InTeS(0 1 0) slab (Cmcm), 13.8 Å film; DFT (LDA); specific surface energy: 0.73 J/m²
intermetallic Pd4Cu5(1 1 0) slab (I4/mmm), 22.6 Å film; MACE-MPA-0 (machine-learned potential); specific surface energy: 1.40 J/m²
cesium potassium hydride Cs4KH5 (R-3m), (11-20) face, 4.3 Å film; DFT-PBEsol; specific surface energy: 0.19 J/m²
intermetallic TiNiZnIn(1 1 0) slab (F-43m), 6.6 Å film; DFT (LDA) (remark: doubtful: it includes the strain energy of another functional's geometry); specific surface energy: 1.48 J/m²
Zn2Hg2STe3(0 1 0) slab (Cm), 10.8 Å film; r²SCAN+D4; specific surface energy: 0.26 J/m²
ZrTiCoPd (P4mm), (110) surface, 4.2 Å film; DFT (r2SCAN); specific surface energy: 1.66 J/m²
intermetallic CaSn2(11-20) slab (R-3m), 11.1 Å film; DFT-PBEsol; specific surface energy: 0.83 J/m²
intermetallic Mg2ScPd2(0001) slab (P-3m1), 11.0 Å film; PET-OMAD-S (machine-learned potential); specific surface energy: 0.79 J/m²
Ba6O5F (C2/m), (010) surface, 17.4 Å film; SevenNet-0 (machine-learned potential); specific surface energy: 0.65 J/m²
rock-salt YSe(0 0 1) slab (Fm-3m), 11.4 Å film; DFT-PBEsol; specific surface energy: 0.52 J/m²
hafnium tantalum carbide Hf2Ta2C3 (C2/m), (0 0 1) face, 10.6 Å film; DFT-PBEsol; specific surface energy: 2.68 J/m²
Ni3GeSi(11-20) slab (P-6m2), 7.6 Å film; vdW-DF (remark: doubtful: it includes the strain energy of another functional's geometry); specific surface energy: 1.39 J/m²
intermetallic Pd7In3(1 1 0) slab (C2/m), 7.8 Å film; r²SCAN+SOC (remark: doubtful: it includes the strain energy of another functional's geometry); specific surface energy: 1.48 J/m²
intermetallic LaAg2Al2(1 0 0) slab (P4/nmm), 13.2 Å film; HSEsol (remark: doubtful: it includes the strain energy of another functional's geometry); specific surface energy: 1.28 J/m²
Cd5S2Se3(1 0 0) slab (I-4m2), 4.2 Å film; hybrid DFT (HSE06); specific surface energy: 0.28 J/m²
CdCN2 (R-3m), (11-20) surface, 5.3 Å film; PET-OMAD-S (machine-learned potential); specific surface energy: 0.49 J/m²
intermetallic Hf2ZrCo3(1 1 0) slab (P4/mmm), 8.8 Å film; HSE12s (remark: doubtful: it includes the strain energy of another functional's geometry); specific surface energy: 2.35 J/m²
lanthanum aluminum silicide La2AlSi (Amm2), (0 1 0) face, 11.2 Å film; HISS+SOC (remark: doubtful: it includes the strain energy of another functional's geometry); specific surface energy: 1.21 J/m²
indium aluminum antimonide In3AlSb4 (P3m1), (11-20) face, 9.1 Å film; PET-OMAD-S (machine-learned potential); specific surface energy: 0.40 J/m²
yttrium zirconium boride YZrB4 (P6/mmm), (11-20) face, 6.4 Å film; SG4 (remark: doubtful: it includes the strain energy of another functional's geometry); specific surface energy: 3.20 J/m²
silver gallium telluride AgGaTe2 (P21/c), (0 1 0) face, 12.2 Å film; DFT (LDA) (remark: doubtful: it includes the strain energy of another functional's geometry); specific surface energy: 0.35 J/m²
hafnium tungsten silicide HfWSi (Pnma), (1 0 0) face, 13.8 Å film; DFT-PBEsol; specific surface energy: 3.39 J/m²
intermetallic LaPdIn2(0 0 1) slab (Cmcm), 11.2 Å film; mBEEF (remark: doubtful: it includes the strain energy of another functional's geometry); specific surface energy: 1.02 J/m²
Al4PAs2Sb(1 0 0) slab (I-42m), 11.5 Å film; DFT (LDA) (remark: doubtful: it includes the strain energy of another functional's geometry); specific surface energy: 1.17 J/m²
Ca4Zn3Sn (R-3m), (10-10) surface, 7.5 Å film; hybrid DFT (HSE06) (remark: doubtful: it includes the strain energy of another functional's geometry); specific surface energy: 0.76 J/m²
LaCo2Zn5 (Immm), (010) surface, 10.8 Å film; SevenNet-l3i5 (machine-learned potential); specific surface energy: 0.96 J/m²
PbHfO3 (R-3), (11-20) surface, 11.3 Å film; vdW-DF2 (remark: doubtful: it includes the strain energy of another functional's geometry); specific surface energy: 0.82 J/m²
rhodium aluminum germanide RhAl6Ge2 (P-62m), (10-10) face, 11.6 Å film; DFT (r2SCAN); specific surface energy: 0.75 J/m²
barium strontium copper silicide BaSrCu2Si2 (P-3m1), (11-20) face, 8.2 Å film; DFT-PBEsol; specific surface energy: 0.97 J/m²
intermetallic Pt4In(0 0 1) slab (Imma), 13.9 Å film; PET-OMat-S (machine-learned potential); specific surface energy: 1.42 J/m²
potassium indium bromide K4InBr5 (I4/m), (0 0 1) face, 9.8 Å film; MS-B86bl (remark: doubtful: it includes the strain energy of another functional's geometry); specific surface energy: 0.06 J/m²
sodium uranium oxide Na4UO5 (I4/m), (0 0 1) face, 4.6 Å film; DFT-PBEsol; specific surface energy: 0.53 J/m²